| Compound | Space group | System | Method | Result |
|---|---|---|---|---|
| CsAgSe | P4/nmm | - | HSE06+D3 | formation energy -0.81 eV/atom |
| LaYRu4B4 | F222 | - | r2SCAN | net magnetic moment 0.00 μB/atom |
| ilmenite-type MgTiO3 | - | temperature: 600 | Boltzmann equation in PET-MAD, on a structure that the potential relaxed and DFT didn't | share of the lattice thermal conductivity that is tunnelling between modes at 600 K by the Boltzmann equation in a learned potential 16 %; share of the heat-carrying phonons' scattering that is by four-phonon collisions at 600 K by the Boltzmann equation in a learned potential 7 %; free path beyond which half of the heat is carried at 600 K by the Boltzmann equation in a learned potential 12.8 nm |
| NaHg | Pmma | wavelength: 800, thickness: 10 | PBEsol, from the optical spectrum | plasma energy of the free electrons 6.71 eV |